First-principles data

Within PBEsol on HSE06 geometries, the point defect S_Si in Si (silicon) (charge +1, spin 1/2, about C3v symmetry, nucleus: Si with 4 Si at 2.35 to 2.37 Å, 3.76 Å from the atom with the most spin, mean of 6 alike) is found to have a Voronoi spin population of the atom of 0.009 electrons.